Calculated properties

first transition state in the aqueous cleavage of the Ge-O bond of Ge(OH)3-OSiH3 (a cluster model of SiGe's oxide) by acid hydrolysis with H3O⁺, 6 further explicit waters, etchant at 1 mol/L, associative path; at this point: Ge-O forms / ωB97M-V/SMD//B3LYP-D4 / Ge-O Wiberg bond order (bond to the leaving group): 0.71 / intrinsic atomic orbital charge on the central Ge: 1.77 e / intrinsic atomic orbital charge on the leaving O: -0.97 e / Ge-O Wiberg bond order (forming bond): 0.08
reaction Ru(acac)3* → Ru(acac)2* + acac* on Ru(10-15) predosed with 4.1 CH3 per nm², 1.69 nm² cell, acac: acetylacetonate / optB88-vdW//rev-vdW-DF2 (remark: the same calculation in rev-vdW-DF2 missed its lab check on clean surfaces' barriers; any barrier to entering the layer is left out) / energy of the transition state relative to the gas-phase reactant: -3.06 eV
amorphous In-Ga-Zn-O (In:Ga:Zn = 2:3:1), O atom (bonded to 2 Ga and 1 Zn; to 2 Ga without the defect; 2.48 Å from the defect) at an O vacancy with one H 4.2 Å away (charge -1; as H on metal; the missing O was bonded to 2 In and 2 Ga; the metals nearest to the vacant site are In at 1.6 Å, Zn at 1.8 Å, Ga at 1.9 Å, Ga at 3.1 Å and Ga at 3.6 Å) / LAK on r2SCAN geometries (remark: such values missed their lab check; a learned potential made the glass; it may ionize in a larger cell; metals trap two of the electrons, and in HSE06 such forms are almost never as stable as charge +1) / quadrupole coupling C_Q of ¹⁷O: 4.69 MHz
amorphous-phase Si2N2O, reaction Si-N + H2S → Si-SH + H-N of one molecule with one Si-N bond, one representative 1.75 Å bond, attacked Si coordinated by 1 O and 3 N, leaving N by 3 Si at 87° and 134° to that bond / PBE0-D3(BJ) on r2SCAN+rVV10 geometries (remark: a learned potential made the glass; the attacked bond doesn't fully break) / calculated gap of the cell at Γ (at the transition state): 5.65 eV / calculated gap of the cell at Γ (in the product): 5.40 eV
rhodium deposition on Rh(111) by thermal ALD cycles of an (EtCp)Rh(CO)2 dose, exposure to O2 and a final CH3OH step, doses: 10 Pa for 2 s then 100 Pa for 10 s then 100 Pa for 10 s, with 5 s purges / a mean-field microkinetic model on RPBE//rev-vdW-DF2 (worse than guessing on published processes) (remark: this model missed its lab check; the model has no sink for the precursor's carbon, so any that stays limits growth; no growth of Rh, with solid C favoured; that may be false, as this functional puts deposition too far uphill) / net Rh growth per cycle (100 °C): 0.00 atoms/nm²
cubic boron arsenide, interstitial Zn (Zn_i) diffusion, path: the lowest for long-range travel, charge +2 / HSE06 (remark: not checked against measurements) / migration barrier: 1.54 eV / migration volume (positive if pressure raises the barrier): 2.8 Å³ / slope of the migration barrier with tensile biaxial strain in the (001) plane: -38 meV/% / slope of the migration barrier with tensile strain under uniaxial stress along [110] (minimum over orientations): -49 meV/% / slope of the migration barrier with tensile strain under uniaxial stress along [110] (maximum over orientations): 11 meV/%
cleavage of the Ta–O bond by aqueous OH⁻ in the TaO(OH)2-OTaO(OH)2 cluster model of Ta2O5, explicit solvation by 2 extra waters, 1 molar etchant, hydrolytic mechanism / ωB97M-V/SMD//B3LYP-D4 (remark: this method missed its lab check; includes the metal's uptake of water; the metal may hold too few waters; forms with a further bridge, which can be much lower, were left out) / Gibbs energy of the reactant complex relative to the separated reactants (25 °C): -125.0 kJ/mol / Gibbs energy of the product complex relative to the separated reactants (25 °C): -75.0 kJ/mol
amorphous In-Ga-Zn oxide (In:Ga:Zn = 5:1:6), O atom (bonded to 2 In and 1 Zn; 3.64 Å from the defect) at an O vacancy (charge 0; the missing O was bonded to 3 In and 1 Zn; nearest metals Zn at 1.6 Å, In at 2.1 Å, In at 2.3 Å, In at 2.8 Å and In at 2.9 Å) / r2SCAN (remark: not checked against measurements; a learned potential made the glass; with the core hole its sign may differ) / initial-state O 1s binding-energy shift (relative to its element's mean in the defect-free film): -0.36 eV / initial-state O 1s binding-energy shift (relative to the same atom without the defect): -0.07 eV
a-GaZnO (Ga:Zn = 1:2), O atom (bonded to 1 Ga and 3 Zn; 2.94 Å from the defect) at an O vacancy holding one H (charge +1; as H on metal; the missing O was bonded to 1 Ga and 3 Zn; nearest metals Ga at 1.8 Å, Zn at 2.3 Å, Zn at 2.4 Å, Zn at 2.5 Å and Zn at 3.6 Å) / r2SCAN (remark: not checked against measurements; a learned potential made the glass; without the cell's charged background, about 0.2 eV higher per unit of positive charge; with the core hole its sign may differ) / initial-state O 1s binding-energy shift (relative to its element's mean in the defect-free film): 0.44 eV / initial-state O 1s binding-energy shift (relative to the same atom without the defect): -0.02 eV
Re solute at the Σ5(210)[001] STGB in bcc W, solute concentration at the boundary of 1 atom/0.90 nm² / RPBE (remark: the same calculation in r2SCAN missed its lab check) / segregation energy from a substitutional site in bulk W (negative if bound) (most stable site): -0.56 eV
gaseous MgClBr, name: bromochloromagnesium / binary-encounter-Bethe (BEB) theory on G0W0 levels//ωB97X-D3(BJ) (remark: this method missed its lab check) / peak total electron-impact ionization cross section: 10.4 Å²
rutile magnesium fluoride (P42/mnm), Au_i / r2SCAN with HSE06 band edges (remark: a lower state may be missing; such peaks were too low in GaN) / emission peak if radiative (hole capture at charge -1): 3.83 eV
hydroxylated monoclinic HfO2(-111), with 2.3 terminal OH and 2.3 bridging OH per nm², band of the C-H stretch of CH3 bonded to C (the lower in wavenumber of 2 such; one mode per cell) at the reacting site after the step O-H* + AlEt3 → O-AlEt2* + C2H6, 1.3 nm² cell / PBEsol (remark: not checked against measurements; the product may have lower forms; rough, from few k-points) / infrared intensity (per cell, summed over both in-plane directions): 77 km/mol
RhSi (rhodium silicide) (Pnma), random distribution of silicon vacancies, concentration 24% on the silicon sublattice, 12.0 per 100 sites overall / PBEsol (remark: the lattice partly rebuilt itself on relaxing; a cell changed shape, which a film might not allow; not fully relaxed) / density: 8.49 g/cm³ / volume change from the perfect crystal with as many sites (uncertain by 0.5 points or more): -10.0 %
reaction Mo(CH2CHCH2)Cp(CO)2* → Mo(cyclo[CCHCHCHCH])(CH2CHCH2)(CO)2* + H* on Mo(111) / rev-vdW-DF2 / net Bader charge on the adsorbate in the transition state: -3.03 e
isolated Co adatom on Cu(111) with 25% Cr in the top layer / transition-state theory on PBEsol (remark: not checked against measurements; the program warned about an electronic state; functionals disagree on its spin; the added element's arrangement is assumed) / rate per path of hopping in the easiest direction (25 °C): 3.4e+08 s⁻¹ / rate per path of hopping in the easiest direction (100 °C): 1.8e+09 s⁻¹ / rate per path of hopping in the easiest direction (250 °C): 1.2e+10 s⁻¹ / rate per path of hopping in the easiest direction (400 °C): 3.3e+10 s⁻¹
β-gallium(III) oxide (C2/m), Cl_O–Ca_Ga center, charge +2, spin 1, on the Ga site with 4 O at a mean 1.84 Å and the O site with 3 Ga at a mean 1.91 Å, about C1 symmetry, nucleus: O with 2 Ga at 1.89 to 2.00 Å and 1 Ca at 2.18 Å, with the most spin / r2SCAN on HSE06 geometries / quadrupole coupling eQVzz/h of ¹⁷O: -10.9 MHz / net spin on the atom (in its Voronoi cell): 0.716 electrons
interstitial H at the Σ5 (210)[001] symmetric tilt grain boundary in rock-salt TiN, most stable site, one solute atom per 0.80 nm² / r2SCAN / shortest H-Ti distance from the solute: 1.82 Å / shortest H-N distance from the solute: 2.45 Å / Bader charge of the H solute: -0.56 e / Voronoi volume of the H solute: 13.8 Å³
adsorbed F atom on the Si-terminated (10-12) surface of NbSi2 carrying 13.7 preadsorbed Si per nm², lateral cell area: 1.53 nm² / RPBE//rev-vdW-DF2 (remark: the same calculation in rev-vdW-DF2 missed its lab check on clean surfaces; the surface itself rearranges; the layer has a lower arrangement that the search missed) / adsorption energy (negative if bound): -5.09 eV / change in adsorption energy from the clean surface (positive if weaker): -0.45 eV
gaseous SbCl3(thf), name: trichloro(tetrahydrofuran)antimony / binary-encounter-Bethe (BEB) theory on G0W0 levels//ωB97X-D3(BJ) (remark: not checked against measurements) / total electron-impact ionization cross section at 100 eV: 26.3 Å² / total electron-impact ionization cross section at 200 eV: 20.5 Å² / total electron-impact ionization cross section at 500 eV: 11.8 Å² / total electron-impact ionization cross section at 1000 eV: 7.09 Å²
wurtzite GaN (P63mc), Al on Ga's site next to Fe on Ga's site, net spin 5 μB at charge 0 and 4 μB at charge -1 / HISS + one-dimensional multiphonon theory with HSE06 coupling (remark: such values missed their lab check badly, and real capture can be far faster) / direct multiphonon capture cross-section at 300 K (electron capture at charge 0): 1.3e-18 cm²
zinc-blende SiGe, Mn_Si, an ordered alloy, charge +1, spin 1, about Td symmetry, nucleus: Si with 4 Ge at 2.39 to 2.41 Å, 3.94 Å from the atom with the most spin, mean of 12 alike / DD-PBE0 on HSE06 geometries (remark: may be spin-contaminated) / net spin on the atom (in its Voronoi cell): -0.017 electrons
amorphous solid Co65Mo35, rapidly quenched liquid, ferromagnetic starting configuration, no atomic motion / PBEsol + Kubo-Greenwood (remark: this method missed its lab check on glasses; a learned potential made the glass) / residual resistivity of one spin channel alone (spin parallel to the starting moments): 220 μΩ cm / residual resistivity of one spin channel alone (spin antiparallel to the starting moments): 220 μΩ cm
3C-silicon carbide, N_C–B_Si center, 3C polytype, charge 0, C3v symmetry, atom: the defect's B, with 3 C as neighbours / PBEsol at r2SCAN's lattice / single-atom (Einstein) wavenumber (stiffest axis, with all other atoms held): 729 cm-1